DFT results

Al6Ge5 [#167], Au on the Ge site (6-fold site), 1-in-20 replacement | r²SCAN+rVV10+SOC (remark: doubtful: it includes the strain energy of another functional's geometry) | substitution energy -0.2 eV
YbZn11 [#141], Ga on the Zn site (site 1 of 3), 1-in-22 replacement | DFT-PBEsol | substitution energy 0.2 eV
Sn3PtS3Se5 [#156], Bi on the Pt site, 1-in-4 replacement | MS-B86bl (remark: doubtful: it includes the strain energy of another functional's geometry) | substitution energy 1.1 eV
AuCu4In [#216], Ag on the In site, 1-in-4 replacement | WC (remark: doubtful: it includes the strain energy of another functional's geometry) | substitution energy 0.4 eV
MoSTe [#156], Se on the S site (site 1 of 3), 1-in-12 replacement | PET-OMAD-S+D3(BJ) (machine-learned potential) | substitution energy 0.5 eV
YZrSb [#139], Bi on the Sb site, 1-in-10 replacement | BEEF-vdW (remark: doubtful: it includes the strain energy of another functional's geometry) | substitution energy 0.8 eV
CaGa3Al [#107], Cd on the Al site, 1-in-9 replacement | DFT-r2SCAN | substitution energy 0.2 eV
Sn6Ge5Si [#156], Ga on the Sn site (site 4 of 6), 1-in-24 replacement | BEEF-vdW (remark: doubtful: it includes the strain energy of another functional's geometry) | substitution energy -0.3 eV